Simulation summary

reaction Mo(C6H6)* + O* → Mo* + cyclo[CH(O)CHCHCHCHCH]* on Mo(111)
functional: optB88-vdW//rev-vdW-DF2
remark: the same calculation in rev-vdW-DF2 missed its lab check; the saddle is only one stage's, and another may be higher; DFT didn't follow the whole path
activation energy relative to the separately adsorbed reactants: 1.93 eV

the reaction Ru(dmpd)* + O* → Ru* + CH3C(CH2)CHC(CH3)CH2O* on Ru(10-11), dmpd: 2,4-dimethylpentadienyl
functional: RPBE//rev-vdW-DF2
remark: the saddle is only one stage's, and another may be higher; a much lower path may exist; DFT didn't follow the whole path
activation energy relative to the separately adsorbed reactants: 3.04 eV

conversion of adsorbed H2O2 and adsorbed chlorine into adsorbed OOH and adsorbed HCl on Rh(111)
functional: rev-vdW-DF2
remark: this method missed its lab check; only an estimate, as no saddle converged; the top lies below the separated reactants or products
activation energy relative to the separately adsorbed reactants: 1.20 eV